Simulation summary

We ran r2SCAN on gadolinium copper oxide (P2$_1$/c) and found that its ρ is 8.12 g/cc, its E$_{hull}$ (compound itself excluded from the hull) is 148 meV/atom and its atomization energy per atom is 6.06 eV atom⁻¹. When AlPO4 (berlinite, P3121) is measured, the density is 2.64 g/cm³. When aluminum orthophosphate tridymite (P6$_3$mc) is calculated with r2SCAN, the ρ is 1.93 g/cc, the E$_{hull}$ (compound itself excluded from the hull) is 24 meV/atom and the atomization energy per atom is 5.89 eV atom⁻¹. When Br$_4$Cs$_2$I$_2$Sn (I4/mmm) is calculated with r2SCAN, the volume per atom is 40.1 Å^3/atom. When (H3O)Cl5 (Cm) is calculated with PBE+D3, the ρ is 1.79 g/cc.